crystal & case & method & reacting Si-H distance at the transition state [Å] & reacting Si-W distance at the transition state [Å] & reacting H-W distance at the transition state [Å] \\
\hline
clean W(110) surface & reaction SiH3(NiPr2) → SiH2(NiPr2)* + H* (SiH3(NiPr2) = (diisopropylamino)silane) at a full inhibitor layer of aniline (bound by aniline → C6H6N* + ½ H2; 2.7 per nm²), less one molecule per cell,, 1.48 nm² cell & r2SCAN+rVV10 & 1.90 & 2.60 & 2.35 \\